First-principles data

We ran r2SCAN+rVV10 on the reaction Hf(NEtMe)4 → C12H31HfN4* + H* (by C-H scission; Hf(NEtMe)4 = tetrakis(ethylmethylamido)hafnium) at a full inhibitor layer of pyridine (bound by pyridine → C5H4N* + ½ H2; 4.7 per nm²), less one molecule per cell, on clean Cu(111) (1.48 nm² of surface per supercell) and found that its q_B(reacting Cu, TS) from Bader charge analysis is 0.18 e, its q_B(reacting C, TS) from Bader charge analysis is -0.19 e and its q_B(reacting H, TS) from Bader charge analysis is -0.12 e.